According to r2SCAN, YRh3B2 (P6/mmm) has a shear modulus of 113.6 GPa and a Young's modulus of 292 GPa.
At the DD-RSH-CAM with spin-orbit coupling level, trigonal Ca3In2Te4 (P-3m1, no. 164) shows a theoretical band gap of 0.92 eV.
At the r2SCAN level, LiCON (Pca21) shows a net moment of 0.00 μB/atom.
At the a fit to the RPA's screening (on r²SCAN's bands) level, rhombohedral TlInCl2 (R-3m, no. 166) shows an inverse range of the screening of 1.14 Å⁻¹.
According to r2SCAN, wolframite-type FeMoO4 (P2/c) has a largest atomic moment of 3.63 μB, a magnetisation of 0.73 T, a size of the spin polarisation at Fermi level of 100 % and a lead of parallel spins over the best other order of 18 meV per magnetic atom.
According to G0W0 with the Wannier-Mott model (from r²SCAN), hexagonal KZnP (P6_3/mmc, no. 194) has an energy of the lowest direct exciton by G0W0 and the Bethe-Salpeter equation of 1.85 eV.
At the r²SCAN+rVV10 level, orthorhombic Rb3CrMn2P3 (Cmme, no. 67) shows a net moment of 0.00 μB/atom.
At the r2SCAN level, cotunnite-type tantalum oxynitride shows a net moment of 0.00 μB/atom.